Calculated properties

| Formula | Case | Method | Remark | N↑ − N↓ summed over all Ge atoms [electrons] | N↑ − N↓ summed over all O atoms [electrons] | N↑ − N↓ summed over all Y atoms [electrons] |
|---|---|---|---|---|---|---|
| alpha-quartz GeO2 | Y–vacancy defect pair (Y_{Ge}–V_{O}), spin-1/2 center with charge 0 and roughly C1 symmetry | PBEsol on HSE06 geometries | this charge is never the stable one | 0.49 | 0.50 | 0.00 |